First-principles data

Task: estimate the DFT-PBE result for an ultrathin sheet of WMoS3Se [Cm, no. 8] (2 layers thick) (remark: doubtful).
Answer: conduction band minimum below the vacuum level 4.43 eV

Task: estimate the hybrid DFT (HSE06) result for a sheet of Zr4TeS3Se4 (remark: doubtful).
Answer: conduction band minimum below the vacuum level 5.00 eV

Q: What does rev-vdW-DF2 give for an ultrathin sheet of SnSb2Te4 [R-3m, no. 166] (2 layers thick)?
A: The conduction band minimum below the vacuum level is 4.52 eV.

Q: What does PBE+D3(BJ) give for an ultrathin sheet of Si2CO2 [I-4m2, no. 119] (3 layers thick)?
A: The conduction band minimum below the vacuum level is 4.44 eV.

Q: What does DFT-PBEsol give for the (10-10) facet of ordered CsCl0.5Br0.5 [R-3m, no. 166] (7.4 Å thick)?
A: The conduction band minimum below the vacuum level is 1.37 eV.

Q: What does hybrid DFT (HSE06) give for the (11-20) facet of B2AsSb [R3m, no. 160] (3.5 Å thick)?
A: The conduction band minimum below the vacuum level is 3.81 eV.

Task: estimate the DFT (LDA) result for an ultrathin sheet of germanium(II) selenide (+0.75% in-plane biaxial strain).
Answer: conduction band minimum below the vacuum level 4.57 eV

Q: What does DFT-PBE give for the (100) facet of InGaSTe [Pmn2_1, no. 31] (8.2 Å thick)?
A: The conduction band minimum below the vacuum level is 4.88 eV.

Q: What does LAK give for the (100) facet of Li4AgCl5 [I4/mmm, no. 139] (7.5 Å thick)?
A: The conduction band minimum below the vacuum level is 2.91 eV.

Task: estimate the DFT-PBEsol result for the (11-20) facet of lanthanum lutetium oxide [P3m1, no. 156] (3.8 Å thick).
Answer: conduction band minimum below the vacuum level 1.58 eV

Task: estimate the DFT (r2SCAN) result for the (11-20) surface of InGaAsBi [R3m] (6.6 Å film).
Answer: conduction band minimum below the vacuum level 4.36 eV

Task: estimate the SCAN result for an ultrathin sheet of 3R-tungsten(IV) sulfide [R3m, no. 160] (4 layers thick) (remark: doubtful).
Answer: conduction band minimum below the vacuum level 3.99 eV

Task: estimate the PBE0@PBE result for the (001) facet of beta-TaNO (7.7 Å thick).
Answer: conduction band minimum below the vacuum level 4.09 eV

Task: estimate the HSE06@PBE result for an ultrathin sheet of BiSbS3 [R3m, no. 160] (layer number N = 1) (remark: doubtful).
Answer: conduction band minimum below the vacuum level 4.96 eV

Q: What does DFT (LDA) give for the (110) facet of Cs2MoTlF6 [Fm-3m, no. 225] (13.5 Å thick)?
A: The conduction band minimum below the vacuum level is 2.13 eV.

Task: estimate the DFT-PBE result for the (110) surface of antifluorite Na2Se [Fm-3m] (14.5 Å film).
Answer: conduction band minimum below the vacuum level 2.67 eV

Q: What does DFT-PBE give for an ultrathin sheet of ordered Hf0.75Ti0.25S2 [P-3m1, no. 164] (layer number N = 1)?
A: The conduction band minimum below the vacuum level is 5.64 eV.

Task: estimate the DFT-PBE result for the (100) facet of In2AlP2Sb [Imm2, no. 44] (10.5 Å thick).
Answer: conduction band minimum below the vacuum level 4.19 eV

Q: What does BLYP+D3(BJ) give for the (010) facet of ordered Sr0.5Ca0.5H2 [Pmc2_1, no. 26] (13.9 Å thick)?
A: The conduction band minimum below the vacuum level is 0.45 eV.

Q: What does DFT (r2SCAN) give for the (11-20) facet of wurtzite magnesium telluride (6.9 Å thick)?
A: The conduction band minimum below the vacuum level is 2.76 eV.

Q: What does RPBE give for the (100) facet of rutile germanium(IV) oxide [P4_2/mnm, no. 136] (4.5 Å thick)?
A: The conduction band minimum below the vacuum level is 6.06 eV.

Q: What does HSE06@PBE give for the (100) surface of Tl2ZnGeSe4 [I-42m] (7.9 Å film)?
A: The conduction band minimum below the vacuum level is 4.81 eV.

Task: estimate the DFT (LDA) result for an ultrathin sheet of SnPtS4 [P2/m, no. 10] (2 layers thick).
Answer: conduction band minimum below the vacuum level 5.02 eV

Q: What does rVV10 give for an ultrathin sheet of SnBiSbTe4 [R-3m, no. 166] (2 layers thick)?
A: The conduction band minimum below the vacuum level is 4.61 eV.